{"compound": "Nb3W3Mo", "space_group": "Cm, monoclinic", "system": "neutral Mo on the Nb site (site 2 of 3), supercell size: 28 atoms, reference: pure elements", "method": "PBEsol", "ΔEf [eV]": -0.09}